{"compound": "HF with O=C(O)C(F)F at 275 °C and 15000 Pa", "method": "PBE-D3", "remark": "the pressure is the additive's, beside 1,000 Pa of HF", "helper's share of the nitride's rate": 0.78, "helper's saddle energy on oxide [eV]": 0.01, "log10 of the nitride's etch rate in nm/min": 0.27, "log10 of the selectivity for nitride": 3.33}